Tl knocked out of GaAs at −1.5% strain was studied in VASP (LDA), where its threshold displacement energy equals 12.9 eV, its threshold electron energy for displacement equals 708 keV, its formation energy E_f of the Frenkel pair equals 5.04 eV and its defect-pair relaxation volume equals -5.92 Å³.